First-principles data

HSE run on monoclinic ZrO2 [P21/c], Si on Zr's site next to interstitial O, charge +1, spin 1/2, about C1 symmetry, nucleus: Zr with 7 O at 2.06 to 2.25 Å, 3.01 Å from the atom with the most spin (remark: the isotropic part is numerically unsure by about 3 MHz; the isotropic part lacks core polarization) finished: A(⁹¹Zr) principal value (smallest in magnitude) = -4.48 MHz, zirconium-91 principal hyperfine coupling (intermediate in magnitude) = -4.86 MHz, largest-magnitude principal value of the ⁹¹Zr hyperfine tensor = -11.0 MHz
HSE run on hafnium zirconate [Pc, #7], aluminum atom occupying a zirconium lattice site next to a scandium atom occupying a hafnium lattice site (Al_Zr–Sc_Hf), polar orthorhombic phase, Hf and Zr in alternate (001) planes, charge -1, spin 1/2, about C1 symmetry, nucleus: Zr with 7 O at 2.03 to 2.31 Å, 4.72 Å from the atom with the most spin (remark: this charge is never the stable one; the isotropic part is numerically unsure by about 3 MHz; the isotropic part lacks core polarization) finished: A(⁹¹Zr) principal value (smallest in magnitude) = -1.89 MHz, zirconium-91 principal hyperfine coupling (intermediate in magnitude) = -1.94 MHz, largest-magnitude principal value of the ⁹¹Zr hyperfine tensor = -3.99 MHz